Computed values

1. SiTi in Fm3̄m, (001) plane strained biaxially by -1.5%: PBE density of states at the Fermi energy 0.276 states/eV per atom, ⟨vF⟩ 3.143 10⁵ m/s, elastic strain energy 8.013 meV atom⁻¹, average of the two in-plane principal stresses (tension taken as positive) -4.720 GPa
2. Cs₂HgBiF₆ in Fm3̄m: LAK density of states at the Fermi energy 0.392 states/eV per atom